Computed values

With r2SCAN, we obtain for Ba2GaAsTe5 in Cmc2_1 a bandgap (r2SCAN, SOC not included) of 0.97 eV.